Calculated properties

Formula  System  Theory  Remark  Result
the reaction Al(CH3CH(CH2)CH3)2(CH3)* → Al(CH3CH(CH2)CH3)2* + CH3* on Al-terminated γ-TiAl(110)  -  rev-vdW-DF2  this method puts whole depositions too far uphill  reaction energy (each species adsorbed separately) -0.12 eV
cubic indium oxide  indium-site molybdenum, charge +3, on the In site with 6 O at 2.13 to 2.23 Å, atom: O with 1 Mo at 1.86 Å and 3 In at 2.36 to 2.44 Å, 1.9 Å from the defect  r²SCAN ΔSCF  such values missed their lab check  core-level O 1s binding-energy shift (relative to the perfect crystal) 1.93 eV; initial-state part of the O 1s shift (relative to the perfect crystal) 2.27 eV; final-state (screening) part of the O 1s shift (relative to the perfect crystal) -0.34 eV
amorphous mixed oxide of indium, gallium and zinc in the atomic proportions 1:1:2  Zn atom (bonded to 4 O at 1.90 to 2.07 Å), defect-free quenched configuration #2  DFT (r2SCAN)  such values missed their lab check; a learned potential made the glass  quadrupole coupling C_Q of ⁶⁷Zn -19.6 MHz; field-gradient asymmetry η 0.86
gas-phase reaction Mg(SiMe3)Cl → MgCl + SiMe3  -  ωB97M(2)//PBE0-D3(BJ)  not checked against measurements  bond dissociation enthalpy at 298 K 228.2 kJ/mol
amorphous HfO<sub>2</sub> surface bearing 6.7 OH groups per nm²  (tert-butyl)(dimethylamino)dimethylsilane adsorbed, 1.19 nm² supercell  optB88-vdW//r²SCAN+rVV10  not checked against measurements; one patch of a glass that a learned potential made  molecular adsorption energy (negative if bound) -1.27 eV
ClF3 adsorbed on fluorinated wurtzite ZnO(10-10), with 11.9 F per nm²  coverage 0.75 per nm², intact  rev-vdW-DF2//r²SCAN+rVV10  not checked against measurements; the surface is metastable, as it has a lower form; at best metastable, as a reacted form is lower in r2SCAN+rVV10  adsorption energy (negative if bound) -0.57 eV
amorphous MoO<sub>3</sub> surface bearing 4.1 OH groups per square nanometer, a model of the native oxide on Mo metal  reaction O-H* + HfCp(OMe)3 → O-Hf(OMe)3* + CpH (HfCp(OMe)3 = (cyclopentadienyl)trimethoxohafnium), lateral cell area 1.46 nm², under 10 Pa of gas  transition-state theory on optB88-vdW//r²SCAN+rVV10  r2SCAN+rVV10 missed its lab check on sticking probabilities; includes a rearrangement of the surface; one patch of a glass that a learned potential made; with estimated vibrations  log10 of the rate constant of the reaction from the adsorbed state in s⁻¹ (250 °C) 5.8
O elimination from cyclo[CH(O)CHCH<sub>2</sub>CH<sub>2</sub>CHCH]* on Ir(211) to give chd* + O*  chd: 1,3-cyclohexadiene  harmonic transition-state theory on rev-vdW-DF2  this method missed its lab check on barriers  log10 of the forward rate constant in s⁻¹ (200 °C) 3.3; log10 of the forward rate constant in s⁻¹ (300 °C) 5.0; log10 of the forward rate constant in s⁻¹ (400 °C) 6.2; log10 of the backward rate constant in s⁻¹ (300 °C, per site at unit coverages) -9.5
Σ99 (7 7 10)[1-10] symmetric tilt grain boundary in bcc Ta  -  DFT (r2SCAN)  not checked against measurements; may depend on the cell's size  work of separation to the crystal's plain, relaxed faces 4.64 J/m²
amorphous InGaZnO4  O atom (bonded to 1 In and 2 Ga; 2.02 Å from the defect) at an O vacancy (charge +2; the missing O was bonded to 1 In, 2 Ga and 1 Zn; nearest metals Ga at 2.2 Å, Ga at 2.2 Å, In at 2.3 Å, Zn at 2.7 Å and In at 3.3 Å)  DFT (r2SCAN)  not checked against measurements; a learned potential made the glass; without the cell's charged background, about 0.2 eV higher per unit of positive charge; with the core hole its sign may differ  initial-state O 1s binding-energy shift (relative to its element's mean in the defect-free film) 0.06 eV; initial-state O 1s binding-energy shift (relative to the same atom without the defect) 0.17 eV
a single W adatom on graphene  -  transition-state theory on PBEsol with r²SCAN+rVV10's prefactor  the same calculation in r2SCAN+rVV10 missed its lab check on barriers; assumes that the spin changes freely along the path; functionals disagree on its spin  rate per path of hopping in the easiest direction (25 °C) 1.4e+07 s⁻¹; rate per path of hopping in the easiest direction (100 °C) 1.2e+08 s⁻¹; rate per path of hopping in the easiest direction (250 °C) 1.4e+09 s⁻¹; rate per path of hopping in the easiest direction (400 °C) 5.6e+09 s⁻¹
4-layer stack of InSe in AbbA BccB CaaC BccB stacking  site order: bottom to top, uppercase = anion  DFT (LDA)  not checked against measurements  spacing between the facing atomic planes of layers 1 and 2 (from the bottom) 2.867 Å; spacing between the facing atomic planes of layers 2 and 3 (from the bottom) 2.867 Å; spacing between the facing atomic planes of layers 3 and 4 (from the bottom) 2.866 Å